{"formula": "reaction Ti(N(CH3)2)3(Cp)* + H* → Ti(N(CH3)2)2(Cp)* + HN(CH3)2* on Si-terminated C54-TiSi2(111) precovered with 13.2 H per nm²", "case": "A = 1.82 nm²", "xc": "harmonic transition-state theory on RPBE//rev-vdW-DF2", "remark": "the surface itself rearranges; the layer rearranges into a lower form than its reference; the layer has a lower arrangement that the search missed; the barrier may be too high, as the path starts above the reactants' lowest state; the layer rearranges into a higher form than its reference, and a lower one may exist; the search may have missed a lower arrangement of the layer; may include a further rebuilding of the surface; the barrier may be too low, as DFT didn't follow the whole path; a lower path may have been missed; DFT didn't follow the whole path; may be too fast, as any rise to the separated fragments isn't counted", "log10 of the forward rate constant in s⁻¹ at 200 °C, per site at unit coverages": -25.1, "log10 of the forward rate constant in s⁻¹ at 300 °C, per site at unit coverages": -18.8, "log10 of the forward rate constant in s⁻¹ at 400 °C, per site at unit coverages": -14.4}
{"formula": "MoOF₄(ads) → MoOF₃(ads) + F(ads) on Mo(110) at a F precoverage of 10.7 nm⁻²", "case": "A = 1.12 nm²", "xc": "harmonic transition-state theory on rev-vdW-DF2", "remark": "this method missed its lab check on clean surfaces' barriers; the layer rearranges into a higher form than its reference, and a lower one may exist; an adsorbed state may be short-lived; the layer has a lower arrangement that the search missed; may be too fast, as any rise to the separated fragments isn't counted", "log₁₀ of the forward rate constant kf (s⁻¹) at 200 °C": 11.1, "log₁₀ of the forward rate constant kf (s⁻¹) at 300 °C": 11.4, "log₁₀ of the forward rate constant kf (s⁻¹) at 400 °C": 11.6}
{"formula": "the reaction SiH2F* → SiHF* + H* on Si-terminated HfSi(210) (axes b < c < a)", "xc": "harmonic transition-state theory on RPBE//rev-vdW-DF2", "log₁₀ of the forward rate constant kf (s⁻¹) at 200 °C": 11.0, "log₁₀ of the forward rate constant kf (s⁻¹) at 300 °C": 11.4, "log₁₀ of the forward rate constant kf (s⁻¹) at 400 °C": 11.7, "lg(k_rev/s⁻¹) at 300 °C, site-normalised, unit coverages": 12.8}
{"formula": "the reaction H2O* → OH* + H* on Ru(0001) precovered with 1.3 cod per nm²", "case": "1.59 nm² cell, cod: 1,5-cyclooctadiene", "xc": "harmonic transition-state theory on RPBE//rev-vdW-DF2", "log₁₀ of the forward rate constant kf (s⁻¹) at 200 °C": 6.7, "log₁₀ of the forward rate constant kf (s⁻¹) at 300 °C": 7.7, "log₁₀ of the forward rate constant kf (s⁻¹) at 400 °C": 8.4, "lg(k_rev/s⁻¹) at 300 °C, site-normalised, unit coverages": 5.2}
{"formula": "Rh(C₂H₄)* → Rh* + C₂H₄* on the Rh(100) surface", "xc": "harmonic transition-state theory on RPBE//rev-vdW-DF2", "remark": "an earlier saddle may be higher", "log₁₀ of the forward rate constant kf (s⁻¹) at 200 °C": 5.8, "log₁₀ of the forward rate constant kf (s⁻¹) at 300 °C": 6.9, "log₁₀ of the forward rate constant kf (s⁻¹) at 400 °C": 7.7, "lg(k_rev/s⁻¹) at 300 °C, site-normalised, unit coverages": 9.9}
{"formula": "reaction Pt(CH3)2(CO)2* → Pt(CH2)(CH3)(CO)2* + H* on Si-terminated PtSi(011) (axes b < a < c) precovered with 3.8 N(CH3)2 per nm²", "case": "A = 1.58 nm²", "xc": "harmonic transition-state theory on optB88-vdW//rev-vdW-DF2", "remark": "the same calculation in rev-vdW-DF2 missed its lab check on clean surfaces' barriers; may be too fast, as any rise to the separated fragments isn't counted", "log₁₀ of the forward rate constant kf (s⁻¹) at 200 °C": 0.2, "log₁₀ of the forward rate constant kf (s⁻¹) at 300 °C": 2.5, "log₁₀ of the forward rate constant kf (s⁻¹) at 400 °C": 4.1, "log10 γ (reaction probability per gas-phase collision with the surface, no blocking by the layer, 300 °C)": -9.8}
{"formula": "reaction HCOOH* → COOH* + H* on Ir(211) precovered with 1.6 hfac per nm²", "case": "1.82 nm² cell, hfac: hexafluoroacetylacetonate", "xc": "harmonic transition-state theory on rev-vdW-DF2", "remark": "this method missed its lab check on clean surfaces' barriers; the barrier may be too high, as the path starts above the reactants' lowest state; the path may rise further; only an estimate, as no saddle converged", "log₁₀ of the forward rate constant kf (s⁻¹) at 200 °C": 6.5, "log₁₀ of the forward rate constant kf (s⁻¹) at 300 °C": 7.5, "log₁₀ of the forward rate constant kf (s⁻¹) at 400 °C": 8.2, "lg(k_rev/s⁻¹) at 300 °C, site-normalised, unit coverages": 0.2}
{"formula": "reaction Ti(N(CH3)2)2Cl2* → Ti(N(CH3)2)2Cl* + Cl* on Al-terminated γ-TiAl(110) precovered with 3.7 N(CH3)2 per nm²", "case": "A = 1.37 nm²", "xc": "harmonic transition-state theory on optB88-vdW//rev-vdW-DF2", "remark": "the same calculation in rev-vdW-DF2 missed its lab check on clean surfaces' barriers; the program warned about an electronic state; the layer rearranges into a higher form than its reference, and a lower one may exist; may be too fast, as any rise to the separated fragments isn't counted", "log₁₀ of the forward rate constant kf (s⁻¹) at 200 °C": -6.5, "log₁₀ of the forward rate constant kf (s⁻¹) at 300 °C": -3.9, "log₁₀ of the forward rate constant kf (s⁻¹) at 400 °C": -2.1, "log10 γ (reaction probability per gas-phase collision with the surface, no blocking by the layer, 300 °C)": -14.8}
{"formula": "surface reaction cyclo[CCH₂CHCHCHCHCH₂CH]ad → cyclo[CCCH₂CHCHCHCHCH₂]ad + Had on Al/Cu-terminated θ-CuAl₂(101)", "xc": "harmonic transition-state theory on rev-vdW-DF2", "remark": "this method missed its lab check on barriers; the surface itself rearranges", "log₁₀ of the forward rate constant kf (s⁻¹) at 200 °C": 0.9, "log₁₀ of the forward rate constant kf (s⁻¹) at 300 °C": 3.4, "log₁₀ of the forward rate constant kf (s⁻¹) at 400 °C": 5.1}
{"formula": "the reaction SiH3CH2CHCH2* → SiH2CH2CHCH2* + H* on Ni/Si-terminated NiSi(010) (axes b < a < c)", "xc": "harmonic transition-state theory on r²SCAN+rVV10//rev-vdW-DF2", "remark": "the same calculation in rev-vdW-DF2 missed its lab check on barriers", "log₁₀ of the forward rate constant kf (s⁻¹) at 200 °C": 11.6, "log₁₀ of the forward rate constant kf (s⁻¹) at 300 °C": 11.9, "log₁₀ of the forward rate constant kf (s⁻¹) at 400 °C": 12.1, "lg(k_rev/s⁻¹) at 300 °C, site-normalised, unit coverages": 8.4, "log10 γ at 300 °C, γ = reaction probability per gas-surface collision": 0.0}
{"formula": "surface dissociation step AlH(CH₃)₂Cl* + * → AlH(CH₃)₂* + Cl* on Al/Ru-terminated RuAl(110)", "xc": "harmonic transition-state theory on r²SCAN+rVV10//rev-vdW-DF2", "remark": "the same calculation in rev-vdW-DF2 missed its lab check on barriers; the saddle is mainly another motion than the bond's breaking; the slab's lower magnetic state isn't used; further bonds break past the saddle", "log₁₀ of the forward rate constant kf (s⁻¹) at 200 °C": 13.0, "log₁₀ of the forward rate constant kf (s⁻¹) at 300 °C": 13.0, "log₁₀ of the forward rate constant kf (s⁻¹) at 400 °C": 13.0, "lg(k_rev/s⁻¹) at 300 °C, site-normalised, unit coverages": 8.3}
{"formula": "MoF₅(ads) → MoF₄(ads) + F(ads) on Mo₃Si(110) (Si termination, Cl precoverage 7.4 nm⁻²)", "case": "A = 1.35 nm²", "xc": "harmonic transition-state theory on optB88-vdW//rev-vdW-DF2", "remark": "the same calculation in rev-vdW-DF2 missed its lab check on clean surfaces' barriers; the layer rearranges into a higher form than its reference, and a lower one may exist; it may split as it lands; the saddle has no imaginary mode on a rigid slab; may be too fast, as any rise to the separated fragments isn't counted", "log₁₀ of the forward rate constant kf (s⁻¹) at 200 °C": 7.4, "log₁₀ of the forward rate constant kf (s⁻¹) at 300 °C": 8.4, "log₁₀ of the forward rate constant kf (s⁻¹) at 400 °C": 9.2}
{"formula": "the reaction Ni(cyclo[C(CHCH3)CHCHCHCH])* → Ni* + cyclo[C(CHCH3)CHCHCHCH]* on Ni-terminated δ-Ni2Si(100) (axes b < a < c) precovered with 15.3 Si per nm²", "case": "1.05 nm² cell", "xc": "harmonic transition-state theory on optB88-vdW//rev-vdW-DF2", "remark": "the same calculation in rev-vdW-DF2 missed its lab check on clean surfaces' barriers; the saddle has no imaginary mode on a rigid slab; DFT didn't follow the whole path; the saddle is mainly another motion than the bond's breaking", "log₁₀ of the forward rate constant kf (s⁻¹) at 200 °C": 3.9, "log₁₀ of the forward rate constant kf (s⁻¹) at 300 °C": 5.4, "log₁₀ of the forward rate constant kf (s⁻¹) at 400 °C": 6.5, "lg(k_rev/s⁻¹) at 300 °C, site-normalised, unit coverages": 6.7}
{"formula": "elementary step AlBr₃* → AlBr₂* + Br* on D0₂₃-type ZrAl₃(110) with Al termination", "xc": "harmonic transition-state theory on optB88-vdW//rev-vdW-DF2", "remark": "the same calculation in rev-vdW-DF2 missed its lab check on barriers", "log₁₀ of the forward rate constant kf (s⁻¹) at 200 °C": 12.3, "log₁₀ of the forward rate constant kf (s⁻¹) at 300 °C": 12.3, "log₁₀ of the forward rate constant kf (s⁻¹) at 400 °C": 12.4, "lg(k_rev/s⁻¹) at 300 °C, site-normalised, unit coverages": 11.0, "log10 γ at 300 °C, γ = reaction probability per gas-surface collision": 0.0}
{"formula": "reaction Hf(CH3O)(MeCp)2* → Hf(CH3O)(MeCp)* + (MeCp)* on Hf/N-terminated HfN(100)", "xc": "harmonic transition-state theory on optB88-vdW//rev-vdW-DF2", "remark": "the same calculation in rev-vdW-DF2 missed its lab check on barriers; only an estimate, as no saddle converged", "log₁₀ of the forward rate constant kf (s⁻¹) at 200 °C": 12.7, "log₁₀ of the forward rate constant kf (s⁻¹) at 300 °C": 12.8, "log₁₀ of the forward rate constant kf (s⁻¹) at 400 °C": 12.9, "lg(k_rev/s⁻¹) at 300 °C, site-normalised, unit coverages": 4.9}
{"formula": "reaction Al(EtCp)I2* → AlI2* + (EtCp)* on Al/Co-terminated CoAl(110)", "xc": "harmonic transition-state theory on optB88-vdW//rev-vdW-DF2", "remark": "the same calculation in rev-vdW-DF2 missed its lab check on barriers; a bond is so stretched that an adsorbate may be little more than its pieces; an adsorbate's ring lies on the surface, and has nearly left its metal; the program warned about an electronic state; the barrier may be far too high, as the path may not begin at the reactant's lowest pose", "log₁₀ of the forward rate constant kf (s⁻¹) at 200 °C": -0.9, "log₁₀ of the forward rate constant kf (s⁻¹) at 300 °C": 1.7, "log₁₀ of the forward rate constant kf (s⁻¹) at 400 °C": 3.5}